Computed values

We ran PBEsol on the (1 0 0) surface plane of monoclinic cobalt monogermanide (C2/m) (17.0 Å thick film) and found that its avg. NN distance r_NN is 2.355 Å, its slab thickness d between the centres of the outermost atoms is 15.76 Å and its shortest nearest-neighbor distance is 2.282 Å.